With LAK on r2SCAN geometries, we obtain for an O atom (bonded to 1 In, 1 Ga and 2 Zn at 1.92 to 2.41 Å) in amorphous In-Ga-Zn oxide (In:Ga:Zn = 1:2:1) (defect-free, quenched sample 4) (remark: such values missed their lab check; a learned potential made the glass) a quadrupole coupling C_Q of ¹⁷O of 1.99 MHz. Calculations on an O atom (bonded to 4 Zn; 3.09 Å from the defect) at an O vacancy holding one H (charge +1; as H on metal; the missing O was bonded to 2 In and 2 Zn; nearest metals In at 1.9 Å, Zn at 2.5 Å, In at 2.6 Å, Zn at 3.0 Å and Zn at 3.4 Å) in amorphous indium gallium zinc oxide with an atomic ratio of In:Ga:Zn = 1:1:2 with r2SCAN (remark: such values missed their lab check; a learned potential made the glass; the sign means little, as η is near 1) yield a quadrupole coupling C_Q of ¹⁷O of -2.38 MHz and a field-gradient asymmetry η of 0.92. With r2SCAN, we obtain for an O atom (bonded to 3 Ga; 2.82 Å from the defect) at an O vacancy holding one H (charge +1; as H on metal; the missing O was bonded to 2 Ga and 1 Zn; nearest metals Ga at 1.7 Å, Zn at 1.9 Å, Ga at 2.1 Å, Ga at 2.9 Å and In at 3.5 Å) in amorphous In-Ga-Zn oxide (In:Ga:Zn = 1:3:2) (remark: such values missed their lab check; a learned potential made the glass) a quadrupole coupling C_Q of ¹⁷O of 5.57 MHz and a field-gradient asymmetry η of 0.18. With HSE06 on r2SCAN geometries, we obtain for an O atom (neighbours Ga at 1.87 Å (which has 4 O), Ga at 1.99 Å (4 O), Zn at 2.06 Å (4 O), Zn at 2.12 Å (4 O); 2.55 Å from the defect) at an O vacancy holding one H (charge +1; as H on metal; the missing O was bonded to 2 In, 1 Ga and 1 Zn; nearest metals In at 2.1 Å, Zn at 2.2 Å, In at 2.2 Å, Ga at 2.5 Å and Zn at 3.0 Å) in amorphous In-Ga-Zn oxide (In:Ga:Zn = 2:1:1) (remark: such values missed their lab check; a learned potential made the glass) a quadrupole coupling C_Q of ¹⁷O of -3.07 MHz and a field-gradient asymmetry η of 0.57. With LAK on r2SCAN geometries, we obtain for an O atom (bonded to 3 In; 3.72 Å from the defect) at interstitial H (charge -1; as H on metal; nearest metals Ga at 1.8 Å, In at 1.8 Å, Zn at 2.9 Å, In at 3.0 Å and In at 3.3 Å) in amorphous indium gallium zinc oxide with an atomic ratio of In:Ga:Zn = 3:1:2 (remark: such values missed their lab check; a learned potential made the glass; usually not the lowest form at this charge; the sign means little, as η is near 1) a quadrupole coupling C_Q of ¹⁷O of 2.89 MHz. Calculations on an O atom (bonded to 2 In and 2 Zn; 3.59 Å from the defect) at an O vacancy holding one H (charge +1; as H on metal; the missing O was bonded to 1 In and 3 Zn; nearest metals Zn at 1.9 Å, Zn at 2.3 Å, In at 2.6 Å, Zn at 2.9 Å and Ga at 3.2 Å) in amorphous InGaZnO4 (cooled at 270 K/ps) with r2SCAN (remark: such values missed their lab check; a learned potential made the glass; includes a lasting rearrangement of the glass) yield a quadrupole coupling C_Q of ¹⁷O of -1.95 MHz and a field-gradient asymmetry η of 0.39. Calculations on an O atom (bonded to 1 In and 2 Ga; 2.91 Å from the defect) at an O vacancy (charge +2; the missing O was bonded to 2 In and 2 Zn; nearest metals Zn at 2.3 Å, In at 2.5 Å, Zn at 2.6 Å, In at 3.1 Å and In at 3.3 Å) in amorphous indium gallium zinc oxide with an atomic ratio of In:Ga:Zn = 4:2:3 with HSE06 on r2SCAN geometries (remark: such values missed their lab check; a learned potential made the glass) yield a quadrupole coupling C_Q of ¹⁷O of 6.82 MHz. With HSE06 on r2SCAN geometries, we obtain for an O atom (bonded to 2 In and 1 Ga; 2.85 Å from the defect) at interstitial H (charge +1; as a hydroxyl; nearest metals In at 2.8 Å, Ga at 2.9 Å, In at 2.9 Å, In at 3.1 Å and In at 3.1 Å) in amorphous In-Ga mixed oxide with a molar In-to-Ga ratio of 3:1 (remark: such values missed their lab check; a learned potential made the glass; includes a lasting rearrangement of the glass) a quadrupole coupling C_Q of ¹⁷O of 5.34 MHz. With r2SCAN, we obtain for an O atom (bonded to 4 In; 3.49 Å from the defect) at an O vacancy (charge +2; the missing O was bonded to 3 In and 1 Zn; nearest metals Zn at 2.3 Å, In at 2.3 Å, In at 2.4 Å, In at 2.7 Å and Zn at 3.1 Å) in amorphous indium gallium zinc oxide with an atomic ratio of In:Ga:Zn = 10:1:1 (remark: such values missed their lab check; a learned potential made the glass) a quadrupole coupling C_Q of ¹⁷O of 0.85 MHz and a field-gradient asymmetry η of 0.71. Calculations on an O atom (bonded to 1 In, 1 Ga and 2 Zn; 3.34 Å from the defect) at an O vacancy holding two H (charge +2; as one H on metal and a hydroxyl; the missing O was bonded to 1 In and 3 Zn; nearest metals Zn at 1.7 Å, Zn at 2.2 Å, Zn at 2.2 Å, In at 2.5 Å and Zn at 3.0 Å) in amorphous indium gallium zinc oxide with an atomic ratio of In:Ga:Zn = 2:1:3 with LAK on r2SCAN geometries (remark: such values missed their lab check; a learned potential made the glass) yield a quadrupole coupling C_Q of ¹⁷O of 3.91 MHz. With r2SCAN with semicore states, we obtain for an O atom (bonded to 3 In and 1 Ga at 1.87 to 2.55 Å) in amorphous indium gallium zinc oxide with an atomic ratio of In:Ga:Zn = 2:2:1 (defect-free, quenched sample 3) (remark: such values missed their lab check; a learned potential made the glass) a quadrupole coupling C_Q of ¹⁷O of 3.99 MHz. With LAK on r2SCAN geometries, we obtain for an O atom (bonded to 3 Ga at 1.87 to 2.03 Å) in amorphous indium gallium zinc oxide with an atomic ratio of In:Ga:Zn = 1:4:1 (defect-free, quenched sample 2) (remark: such values missed their lab check; a learned potential made the glass; the sign means little, as η is near 1) a quadrupole coupling C_Q of ¹⁷O of -3.92 MHz. With HSE06 on r2SCAN geometries, we obtain for an O atom (bonded to 2 In and 2 Ga at 1.90 to 2.39 Å) in amorphous In-Ga mixed oxide with a molar In-to-Ga ratio of 1:1 (defect-free, quenched sample 2) (remark: such values missed their lab check; a learned potential made the glass) a quadrupole coupling C_Q of ¹⁷O of 3.55 MHz. With LAK on r2SCAN geometries, we obtain for an O atom (bonded to 1 In, 1 Ga and 2 Zn; 3.29 Å from the defect) at an O vacancy (charge +2; the missing O was bonded to 1 In, 1 Ga and 2 Zn; nearest metals In at 2.2 Å, Zn at 2.6 Å, Zn at 2.8 Å, Ga at 2.9 Å and Zn at 3.0 Å) in amorphous indium gallium zinc oxide with an atomic ratio of In:Ga:Zn = 5:1:6 (remark: such values missed their lab check; a learned potential made the glass; the structure isn't a minimum in HSE06; the sign means little, as η is near 1) a quadrupole coupling C_Q of ¹⁷O of -3.07 MHz. Calculations on an O atom (bonded to 3 Ga; 3.92 Å from the defect) at an O vacancy (charge 0; the missing O was bonded to 4 Ga; nearest metals Ga at 1.4 Å, Ga at 2.0 Å, Ga at 2.1 Å, Ga at 2.2 Å and Ga at 3.4 Å) in Ga₂O₃ in the amorphous phase with r2SCAN (remark: such values missed their lab check; a learned potential made the glass) yield a quadrupole coupling C_Q of ¹⁷O of 6.78 MHz and a field-gradient asymmetry η of 0.34. Calculations on an O atom (bonded to 2 Ga and 1 Zn; 2.13 Å from the defect) at an O vacancy holding two H (charge +2; as one H on metal and a hydroxyl; the missing O was bonded to 2 Ga and 2 Zn; nearest metals Ga at 1.8 Å, Zn at 2.6 Å, Zn at 2.9 Å, Ga at 3.0 Å and Zn at 3.1 Å) in amorphous Ga-Zn mixed oxide with a molar Ga-to-Zn ratio of 1:1 with LAK on r2SCAN geometries (remark: such values missed their lab check; a learned potential made the glass) yield a quadrupole coupling C_Q of ¹⁷O of 3.83 MHz. Calculations on an O atom (bonded to 1 In, 1 Ga and 1 Zn; 3.08 Å from the defect) at an O vacancy holding one H (charge +1; as H on metal; the missing O was bonded to 1 In, 1 Ga and 2 Zn; nearest metals Ga at 1.9 Å, Zn at 2.0 Å, Zn at 2.4 Å, In at 2.8 Å and Zn at 3.6 Å) in amorphous indium gallium zinc oxide with an atomic ratio of In:Ga:Zn = 1:3:6 with r2SCAN (remark: such values missed their lab check; a learned potential made the glass) yield a quadrupole coupling C_Q of ¹⁷O of 4.41 MHz and a field-gradient asymmetry η of 0.62. With r2SCAN, we obtain for an O atom (bonded to 1 Ga and 3 Zn; 3.69 Å from the defect) at an O vacancy (charge 0; the missing O was bonded to 1 In, 1 Ga and 1 Zn; nearest metals In at 1.9 Å, Zn at 2.0 Å, Ga at 2.0 Å, Zn at 3.2 Å and Zn at 3.3 Å) in amorphous indium gallium zinc oxide with an atomic ratio of In:Ga:Zn = 1:1:4 (remark: such values missed their lab check; a learned potential made the glass; it may ionize in a larger cell; the sign means little, as η is near 1) a quadrupole coupling C_Q of ¹⁷O of 2.23 MHz and a field-gradient asymmetry η of 0.98. Calculations on an O atom (neighbours Zn at 1.90 Å (which has 4 O), Zn at 1.91 Å (5 O), In at 2.01 Å (4 O); 1.8 Å from the defect) at an O vacancy holding one H (charge -1; as H on metal; the missing O was bonded to 2 In and 2 Zn; nearest metals Ga at 1.6 Å, In at 1.6 Å, Zn at 2.1 Å, Ga at 3.2 Å and Zn at 3.4 Å) in amorphous indium gallium zinc oxide with an atomic ratio of In:Ga:Zn = 3:1:1 with r2SCAN (remark: such values missed their lab check; a learned potential made the glass; it may ionize in a larger cell; metals trap two of the electrons, and in HSE06 such forms are almost never as stable as charge +1) yield a quadrupole coupling C_Q of ¹⁷O of 5.26 MHz and a field-gradient asymmetry η of 0.15. With LAK on r2SCAN geometries, we obtain for an O atom (bonded to 3 Zn; 2.73 Å from the defect) at an O vacancy holding two H (charge +2; as one H on metal and a hydroxyl; the missing O was bonded to 1 Ga and 3 Zn; nearest metals Ga at 1.9 Å, Zn at 1.9 Å, Zn at 2.1 Å, Zn at 2.8 Å and Zn at 3.3 Å) in amorphous Ga-Zn mixed oxide with a molar Ga-to-Zn ratio of 1:2 (remark: such values missed their lab check; a learned potential made the glass) a quadrupole coupling C_Q of ¹⁷O of 4.38 MHz. With LAK on r2SCAN geometries, we obtain for an O atom (bonded to 2 In and 1 Ga; to 3 In and 1 Ga without the defect; 2.87 Å from the defect) at an O vacancy (charge +2; the missing O was bonded to 1 In and 2 Ga; nearest metals Ga at 2.1 Å, In at 2.4 Å, Ga at 2.6 Å, In at 3.3 Å and In at 3.3 Å) in amorphous In-Ga mixed oxide with a molar In-to-Ga ratio of 2:1 (remark: such values missed their lab check; a learned potential made the glass) a quadrupole coupling C_Q of ¹⁷O of -3.33 MHz. Calculations on an O atom (bonded to 3 In; 3.39 Å from the defect) at an O vacancy (charge 0; the missing O was bonded to 3 In; nearest metals In at 1.7 Å, In at 2.0 Å, In at 2.6 Å, In at 3.8 Å and In at 3.8 Å) in In₂O₃ in the amorphous phase with HSE06 on r2SCAN geometries (remark: such values missed their lab check; a learned potential made the glass; it may ionize in a larger cell) yield a quadrupole coupling C_Q of ¹⁷O of 3.33 MHz. Calculations on an O atom (bonded to 2 In and 1 Ga; 3.43 Å from the defect) at an O vacancy (charge +2; the missing O was bonded to 2 In and 1 Ga; nearest metals In at 2.1 Å, In at 2.2 Å, Ga at 2.2 Å, In at 3.2 Å and In at 3.9 Å) in amorphous In-Ga-Zn oxide (In:Ga:Zn = 4:1:1) with LAK on r2SCAN geometries (remark: such values missed their lab check; a learned potential made the glass) yield a quadrupole coupling C_Q of ¹⁷O of 4.14 MHz. Calculations on an O atom (bonded to 2 In, 1 Ga and 1 Zn; 3.29 Å from the defect) at an O vacancy (charge 0; the missing O was bonded to 2 In, 1 Ga and 1 Zn; nearest metals Ga at 1.7 Å, Zn at 1.7 Å, In at 2.5 Å, In at 3.0 Å and Ga at 3.5 Å) in amorphous indium gallium zinc oxide with an atomic ratio of In:Ga:Zn = 5:1:3 with r2SCAN (remark: such values missed their lab check; a learned potential made the glass) yield a quadrupole coupling C_Q of ¹⁷O of -2.95 MHz and a field-gradient asymmetry η of 0.63.